Computed values

With r²SCAN, we obtain for Ba3 Ir1 (space group Cmcm, #63) a root mean square Fermi velocity of 3.57 10⁵ m/s, a plasma energy along the a direction of 3.47 eV, a plasma frequency along the b axis of 1.89 eV and a Drude plasma frequency for E ∥ c of 2.20 eV. Calculations on LaZnSb2 (space group P21/c) with r²SCAN yield a root mean square Fermi velocity of 5.79 10⁵ m/s, a plasma energy along the a direction of 1.09 eV, a plasma frequency along the b axis of 1.32 eV, a Drude plasma frequency for E ∥ c of 4.93 eV and a plasma energy ratio ħω_p(highest)/ħω_p(middle) from the r2SCAN meta-GGA of 3.7.